{"formula": "CrMnSb2O8", "sg": "Cmmm", "case": "(010) surface, 9.9 Å film", "xc": "HSE12s", "remark": "not the ground state", "calculated bandgap energy [eV]": 3.0}
{"formula": "Bi2Sb2STe5", "sg": "P2/m, no. 10", "xc": "DFT (LDA)", "remark": "doubtful: the gap is so narrow that the bands may be crossed or inverted", "calculated bandgap energy [eV]": 0.1}